Simulation summary

When PbGe3 in C2/m, no. 12 is calculated with PET-OMat-S (machine-learned potential), the E_f is 0.18 eV/atom.
When AlGa3O6 in R3 (+3% biaxial strain in the (0001) plane, other dimensions held) is calculated with LDA, the direction-averaged hole mass m_h (harmonic mean) is 1.590 m₀, the E_strained − E_unstrained is 28.99 meV atom⁻¹ and the average in-plane normal stress (+ tensile, − compressive) is 15.68 GPa.
We ran PBE+D3(BJ) on Cd2SSe in P3m1 and found that its direction-averaged hole mass m_h (harmonic mean) is 0.317 m₀.
We ran PET-OMat-S (machine-learned potential) on HfTi4N5 in I4/m and found that its lowest q = 0 optical phonon frequency ν_opt (minus sign if imaginary) is 156.6 cm-1.
When a 2D form of BiSbTe3 (biaxially strained in plane by +3.2%) is calculated with PET-OMAD-S (machine-learned potential), the E_strained − E_unstrained is 11.62 meV atom⁻¹ and the average in-plane stress (tensile positive) is 1.728 N/m.
We ran GGA-PBEsol on VC in Fm-3m, no. 225 (at the lattice parameters of NbC) and found that its magnetic moment per atom is 0.00 μB/atom.
When Ga2InAlS6 in R3, no. 146 ([0001], [1-100] shear strain component = +5.4%) is calculated with GGA-PBEsol, the direction-averaged hole mass m_h (harmonic mean) is 0.730 m₀, the E_strained − E_unstrained is 3.912 meV atom⁻¹ and the shear component of the stress tensor is 1.214 GPa.
When W3VS8 in P-6m2 is calculated with PBE+D3(BJ), the near-Fermi-level density of states (DOS, window half-width ≈ 0.4 eV) is 0.162 states/eV per atom, the degree of spin polarisation around E_F is -20.08 % and the largest atomic spin magnetic moment is 0.677 μ_B.
When RuSc in Pm-3m, no. 221 (at the lattice parameters of ScPt) is calculated with r²SCAN, the theoretical energy band gap is 0.00 eV.
When Au2Na2TeSe in P4mm, no. 99 is calculated with GGA-PBEsol, the mean atomic volume is 22.8 Å³/atom.
We ran RPBE on BaZrSb6 in C2/m (+2.4% biaxial strain in the (001) plane, other dimensions held) (remark: doubtful) and found that its near-Fermi-level density of states (DOS, window half-width ≈ 0.2 eV) is 0.239 states/eV per atom.
When GeBi2S2Te2 in R3m, no. 160 is calculated with r2SCAN+rVV10, the theoretical energy band gap is 0.17 eV.